Simulation summary

Within DD-RSH-CAM, interstitial Ar (Ar_i) in rock-salt MgO (remark: the guest may have taken a host atom's site) is found to have a r_min(Ar–Mg), charge state q = +3 of 2.34 Å and a r_min(Ar–Mg), charge state q = +2 of 2.32 Å.